Simulation summary

thermal ALD of TiSi on Si-terminated TiSi(210) (axes b < c < a) from Ti(N(CH3)2)3Cp, then SiH4, then H2, doses: 10 Pa for 2 s then 100 Pa for 10 s then 100 Pa for 10 s, with 5 s purges
functional: a mean-field microkinetic model on rev-vdW-DF2 (worse than guessing on published processes)
remark: this model missed its lab check; the model has no sink for the precursor's carbon, so any that stays limits growth; no growth of TiSi, with solid SiC favoured; that may be false, as this functional puts deposition too far uphill
net Si loading per cycle at T = 100 °C: 0.00 atoms/nm²
net Ti loading per cycle at T = 100 °C: 0.00 atoms/nm²
net Si loading per cycle at T = 200 °C: 0.00 atoms/nm²
net Ti loading per cycle at T = 200 °C: 0.00 atoms/nm²

thermal ALD of Ti5Si3 on Si/Ti-terminated Ti5Si3(0001) from TiCpCl3, then SiH3CH3, doses: 10 Pa for 2 s then 100 Pa for 10 s, with 5 s purges
functional: a mean-field microkinetic model on RPBE//rev-vdW-DF2 (worse than guessing on published processes)
remark: this model missed its lab check; the model has no sink for the precursor's carbon, so any that stays limits growth; no growth of Ti5Si3; that may be false, as this functional puts deposition too far uphill; not yet steady
net Si loading per cycle at T = 200 °C: 0.00 atoms/nm²
net Ti loading per cycle at T = 200 °C: 0.0062 atoms/nm²

thermal ALD of ZrSi2 on Si-terminated ZrSi2(021) (axes c < a < b) from Zr(N(CH3)2)3Cp, then Si2H6, doses: 10 Pa for 2 s then 100 Pa for 10 s, with 5 s purges
functional: a mean-field microkinetic model on rev-vdW-DF2 (worse than guessing on published processes)
remark: this model missed its lab check; the model has no sink for the precursor's carbon, so any that stays limits growth; no growth of ZrSi2, with solid SiC favoured; that may be false, as this functional puts deposition too far uphill
net Si loading per cycle at T = 300 °C: 0.00 atoms/nm²
net Zr loading per cycle at T = 300 °C: 0.00 atoms/nm²
net Si loading per cycle at T = 400 °C: 0.0073 atoms/nm²
net Zr loading per cycle at T = 400 °C: 0.00 atoms/nm²

thermal ALD of TiSi2 on Si/Ti-terminated C54-TiSi2(131) (axes a < b < c) from Ti(C6H6)2, then SiCl4, then H2, doses: 10 Pa for 2 s then 100 Pa for 10 s then 100 Pa for 10 s, with 5 s purges
functional: a mean-field microkinetic model on rev-vdW-DF2 (worse than guessing on published processes)
remark: this model missed its lab check; the model has no sink for the precursor's carbon, so any that stays limits growth; self-limited growth, off the film's composition
net Si loading per cycle at T = 400 °C: 0.00 atoms/nm²
net Ti loading per cycle at T = 400 °C: 1.6 atoms/nm²